With transition-state theory on r2SCAN+rVV10 (no better than guessing on published processes), we obtain for the initial uptake of MoCl5 after the inhibitor aniline (100 Pa; a full layer wherever it stays) on bare Mo(110) against amorphous Si3N4 having 4.3 NH2 and 4.3 NH sites per nm² (gas-phase precursor at a pressure of 10 Pa) (remark: this method missed its lab check on sticking probabilities; first steps on ideal surfaces, not a film's selectivity; one patch of a glass that a learned potential made; the limits are for a further step that takes 1 s or no time; the slab has a lower form; this approach missed its lab check on selectivity; uptake on Si3N4 may be too high) a lower limit of log_10[R_uptake(Mo(110))/R_uptake(Si3N4)] at 400 °C of -1.7, a lower limit of log_10[R_uptake(Mo(110))/R_uptake(Si3N4)] at 550 °C of -1.8, an upper limit of the log10 uptake-rate ratio Mo(110)/Si3N4 at 400 °C of 0.1 and an upper limit of the log10 uptake-rate ratio Mo(110)/Si3N4 at 550 °C of 0.5.